r²SCAN on r²SCAN+rVV10 geometries predicts that a Fe atom (in C4FeO4; bonded to 4 C, and to O of the surface) of the adsorbed product of the step Fe(CO)5 → Fe(CO)4* + CO on α-cristobalite SiO2(101) with 4.9 Q³ silanols/nm² (coverage = 0.61/nm2) (remark: the product may have lower forms) has a ground-state Bader charge of Fe of 0.80 e.
DFT-r2SCAN predicts that an extra iron atom in CH2-bridged organosilicate glass (SiCOH) with a CH2 bridge fraction of 0.25 (charge state q = 0, lowest-energy site per supercell, averaged over supercells) (remark: the glass is a bond-switching model) has a Q_B(Fe) of 1.06 e and a M_tot of 4 μ_B.
DFT-r2SCAN predicts that interstitial Fe (Fe(i)) diffusion in TiB2 in P6/mmm, #191 has a QTAIM (Bader) net atomic charge of Fe at the saddle point of -0.36 e, a magnetic moment of Fe at the transition state of 0 μ_B, a saddle-point relaxation volume of 16.0 Å³, a shortest Fe-B interatomic distance at the saddle point of 1.87 Å and a shortest Fe-Ti interatomic distance at the saddle point of 1.89 Å.
DFT-r2SCAN gives interstitial Fe (Fe(i)) diffusion in TiAlN2 in I41/amd, #141 (ordered phase of the alloy) a QTAIM (Bader) net atomic charge of Fe at the saddle point of -0.09 e, a magnetic moment of Fe at the transition state of 0 μ_B, a saddle-point relaxation volume of 18.6 Å³, a shortest Fe-N interatomic distance at the saddle point of 1.76 Å, a shortest Fe-Ti interatomic distance at the saddle point of 1.82 Å and a shortest Fe-Al interatomic distance at the saddle point of 2.08 Å.